First-principles data

crystal; space group; case; functional; result
Ba4 O12 Pb1 Zr3; Im3̄m; -; r2SCAN+rVV10; formation enthalpy -3.26 eV atom⁻¹
Al2 Cu1 Ni1 Pt2 Ti2; P4̄m2; ε_[001] = -1%, uniaxial; MACE-MPA-0 (machine-learned potential); "strain-induced change in total energy 0.091 meV atom⁻¹; uniaxial stress σ (positive in tension) -0.227 GPa"